First-principles data

Formula; Symmetry; System; Method; Mean NN distance [Å]; Slab thickness d between the centres of the outermost atoms [Å]; Shortest interatomic contact [Å]
ordered GaP0.5As0.5 (11-20) surface; P3m1; thickness t = 5.9 Å; DFT-PBEsol; 2.356; 4.457; 2.304
HfZr2N3 (110) surface; I4/mmm; thickness t = 4.6 Å; DFT-PBE; 2.217; 2.430; 2.141